[rev-vdW-DF2] Al(CH3)2 adsorbed on W(110) (remark: this method missed its lab check; some starts fell apart, so it may be short-lived): energy of formation from Al(s), CH₄(g) and H₂(g) = -0.28 eV
[HSE06 on r²SCAN geometries] amorphous InGaZnO4 (cooled at 270 K/ps), Ga atom (bonded to 4 O at 1.79 to 1.89 Å) (the higher in coupling of 2 such), defect-free, quenched sample 2 (remark: such values missed their lab check; a learned potential made the glass; the sign means little, as η is near 1): ⁷¹Ga C_Q = 24.4 MHz
[r²SCAN] pair of Ru(0001) electrodes separated by amorphous Al₂O₃, Al atom (bonded to 3 O at 1.77 to 1.85 Å and 2 Ru at 2.52 to 2.92 Å; 2.3 Å into the amorphous Al2O3 from the electrode's outer plane) in a stack (remark: one small model of the interface; the stack has a lower, rebuilt form): topological (Bader) charge of Al in the ground state = 2.39 e, core-hole-induced increase in on-site electron occupation for bands within about 1 eV of E_F = 0.02
[B2GP-PLYP-D3(BJ)//ωB97X-D3(BJ)] gas-phase electron-impact dissociative ionization e + As₂H₄ → AsH₂⁺ + AsH₂ + 2e, parent molecule: diarsane (remark: this method's mean absolute error is over its lab check's limit): thermochemical onset at 0 K = 11.37 eV
[LDA on r²SCAN+rVV10 geometries] (0001) slab in vacuum with 6 cation layers cleaved from bulk wurtzite AlN (space group P6_3mc), 2×2 slab, F⁻ on the positive side and H⁺ on the negative side, each at a coverage of 2 per 33 Å² (remark: not checked against measurements; sensitive to the arrangement of H): vacuum level (VL) offset of the +P face with respect to the −P face = 0.71 eV
[B2GP-PLYP-D3(BJ)//ωB97X-D3(BJ)] gaseous MoCp(NH2), name: amido(cyclopentadienyl)molybdenum: E_elec(S = 2) − E_elec(S = 1) = 0.33 eV
[B2GP-PLYP-D3(BJ)//ωB97X-D3(BJ)] gas-phase ion-pair formation e⁻ + MoCl4(NCMe) → MoCl3(NCMe)⁺ + Cl⁻ + e⁻, NCMe: acetonitrile (remark: not checked against measurements): thermochemical onset at 0 K = 6.88 eV
[r²SCAN+rVV10] polar orthorhombic (Pca21) Hf0.5Zr0.5O2 with Mn on 9.38% of the cation sites and compensating vacancies on 4.69% of the O sites, stress-free, one quasi-random Zr15Hf14Mn3O61 cell (remark: not checked against measurements): lattice parameter a = 5.213 Å, lattice parameter b = 5.048 Å, lattice constant c = 5.077 Å
[CCSD(T)//ωB97X-D3(BJ)] electron-induced loss of a singly charged oxygen cation from gas-phase TeO₃ leaving neutral TeO₂ and 2 free electrons (remark: not checked against measurements): thermochemical onset at 0 K = 15.41 eV
[ωB97M(2)//PBE0-D3(BJ)] gas-phase reaction Nb(OEt)5 → Nb(OH)(OEt)4 + C2H4 (remark: not checked against measurements): enthalpy of activation, ΔH‡, at T = 298 K for one step = 254.9 kJ/mol
[rev-vdW-DF2//r²SCAN+rVV10] Cl-terminated Si₀.₅Ge₀.₅(100)-(2×1) surface with one Cl per dimer atom, etch step (*Ge)2GeCl2 + Cl2(g) → (*Ge)GeCl3 + *GeCl (Cl2 breaking the Ge-Ge back bond; once the site has reacted with 1 Cl2), at a site where one Ge atom starts bonded to Cl at 2.14, Cl at 2.25, Ge at 2.43, Ge at 2.53 Å, 1.22 nm² cell (remark: not checked against measurements; includes the strain of a crowded layer; one random arrangement of the alloy): binding energy of the reactant on the surface before reaction (negative if bound) = -0.14 eV, E(product) − E(separated reactants) = -2.18 eV
[HSE] zinc-blende AlAs, Rh_{Al}: maximum stable charge state, q_max = 1 e
[optB88-vdW//rev-vdW-DF2] SiI₂ on the Si-terminated (021) facet of TiSi₂ in the C49 structure (axis convention a < c < b) (remark: the same calculation in rev-vdW-DF2 missed its lab check on binding energies; an adsorbate has partly split; some starts fell apart, so it may be short-lived): harmonic ΔG_ads at 200 °C, 10 Pa = -0.92 eV, harmonic ΔG_ads at 300 °C, 10 Pa = -0.65 eV, harmonic ΔG_ads at 400 °C, 10 Pa = -0.39 eV
[DFT-LDA] ZrO₂ in the tetragonal P42/nmc structure with Zn replacing 3.12% of the cations, charge-balanced by vacancies on 1.56% of the O sites, ε_xx = ε_yy = +2% referred to the polar phase's (111) plane, this phase's own lowest-energy orientation, one SQS realization, Zr₃₁ZnO₆₃ (remark: the same calculation in r2SCAN+rVV10 missed its lab check; the tetragonal cell is distorted, and is tetragonal only on average): direction-averaged clamped-strain static permittivity = 39.4, strain-clamped static relative permittivity normal to the film, c axis at about 55° to the normal = 31.1, lowest principal clamped static permittivity ε^S = 21.1, intermediate principal static dielectric constant at constant strain = 39.9, highest principal static k value at fixed strain = 57.4
[transition-state theory on ωB97M-V//r²SCAN+rVV10] amorphous HfO₂ with 6.7 OH/nm², tricarbonyl(trimethylenemethane)ruthenium adsorbed on a full inhibitor layer of bis(dimethylamino)dimethylsilane (bound by SiMe2(NMe2)2 + H* → SiC4H12N* + C2H7N; 1.7 per nm²), surface cell area 1.19 nm², p = 10 Pa (remark: not checked against measurements; one patch of a glass that a learned potential made; with estimated vibrations): common logarithm of the fraction of sites occupied by the intact molecule at equilibrium at 250 °C, disregarding reactions = -8.4
[RPBE//rev-vdW-DF2] CCHCHCHCC adsorbate on Ru(0001) (remark: the same calculation in rev-vdW-DF2 missed its lab check): ΔE_form (ref. CH₄(g) and H₂(g)) = 7.75 eV